Computed values

When Ca2Co2As2N in C2/m is calculated with DFT (r2SCAN), the resistivity × MFP, worst axis is 51.6 ×10⁻¹⁶ Ω m².
When orthorhombic Ta3FeB7 in Cmcm is calculated with DFT (r2SCAN), the Bader volume averaged over Ta sites is 11.7 Å3, the Bader volume averaged over Fe sites is 8.6 Å3 and the Bader volume averaged over B sites is 7.8 Å3.
We ran hybrid DFT (HSE06) on KLiZn2Cl6 in C2/c and found that its theoretical smallest direct band-gap energy Eg,dir is 5.76 eV and its theoretical band gap with SOC is 5.72 eV.
When orthorhombic ZrTa2B4 in Immm is calculated with DFT (r2SCAN), the real part of the dielectric function at 633 nm is 2.8 and the imaginary permittivity ε″ at 633 nm is 22.
When tetragonal YBiS in P4/nmm is calculated with r2SCAN+rVV10, the resistivity × MFP, worst axis is 167 ×10⁻¹⁶ Ω m².
We ran DFT (r2SCAN) on hexagonal WCo2RuP4 in P-6m2 and found that its density of states at the Fermi level with spin-orbit coupling is 0.40 per eV per atom and its cohesive energy with SOC is 5.02 eV/atom.
We ran DFT (r2SCAN) on monoclinic Ce2NpTaN6 in P21/c and found that its tantalum electric field gradient (Vzz) is 10.5 ×10²¹ V/m², its EFG asymmetry (Ta) is 0.91, its size of the Ta NMR quadrupolar coupling CQ is 802 MHz and its highest Ta NQR frequency is 157 MHz.
When Tl3Cr2Cl9 in P63/mmc is calculated with r2SCAN+U+rVV10, the m* of holes parallel to the (001) plane is 5.8 m_e and the mh* (∥ c) is 9.8 m_e.